Calculated properties

[rev-vdW-DF2] the reaction Al(C2H5)3Cl* + RuCl3* → Al(C2H5)2Cl* + Ru(C2H5)Cl3* on Al/Ru-terminated RuAl(110) (remark: this method missed its lab check; a bond is so stretched that an adsorbate may be little more than its pieces; the barrier may be far too high, as the path may not begin at the reactant's lowest pose; no saddle, as the path falls straight to the products): forward barrier on the proposed reaction coordinate, measured from the reactants adsorbed apart from each other = 0.36 eV
[RPBE//rev-vdW-DF2] conversion of adsorbed acac and HI into adsorbed Hacac and I on Cu(111), Hacac: acetylacetone (enol), acac: acetylacetonate (remark: no saddle, as the path falls straight to the products): forward barrier on the proposed reaction coordinate, measured from the reactants adsorbed apart from each other = 0.36 eV
[RPBE//rev-vdW-DF2] the reaction Ta(CH3)3(NH2)Cl2* + H* → Ta(CH3)2(NH2)Cl2* + CH4* on N-terminated ε-TaN(10-11) (remark: a bond is so stretched that an adsorbate may be little more than its pieces; a pose with a barely broken bond is lower; the barrier may be far too high, as the path may not begin at the reactant's lowest pose; the path may not begin at the reactant's pose; no saddle, as the path falls straight to the products): forward barrier on the proposed reaction coordinate, measured from the reactants adsorbed apart from each other = 1.32 eV
[r2SCAN+rVV10//rev-vdW-DF2] the reaction H2O* + Cl* → HCl* + OH* on Si-terminated HfSi(210) (axes b < c < a) (remark: the same calculation in rev-vdW-DF2 missed its lab check; freeing the products takes more than this barrier; no saddle was found on the path; a reactant or product has no intact minimum): forward barrier on the proposed reaction coordinate, measured from the reactants adsorbed apart from each other = 1.29 eV
[rev-vdW-DF2] the reaction RhCl(PF3)2* + Zn* → Rh(PF3)2* + ZnCl* on Rh(111) precovered with 15.9 Zn per nm², 1.57 nm² cell (remark: this method missed its lab check on clean surfaces' barriers; it may split as it lands; the barrier may be too low, as DFT didn't follow the whole path; no saddle, as the path falls straight to the products; the top lies below the separated reactants or products): forward barrier on the proposed reaction coordinate, measured from the reactants adsorbed apart from each other = -0.15 eV
[rev-vdW-DF2] reaction of adsorbed Mo(NH2)I2 with adsorbed H to produce adsorbed Mo(NH2)I and HI on the Mo/N-terminated (001) surface of β-Mo2N (remark: this method missed its lab check; the program warned about an electronic state; no saddle, and the path may rise further): forward barrier on the proposed reaction coordinate, measured from the reactants adsorbed apart from each other = 1.94 eV
[rev-vdW-DF2] H2O* + O* → 2 OH* on the Al-terminated NiAl(100) surface (remark: this method missed its lab check; no saddle, as the path falls straight to the products): forward barrier on the proposed reaction coordinate, measured from the reactants adsorbed apart from each other = 0.05 eV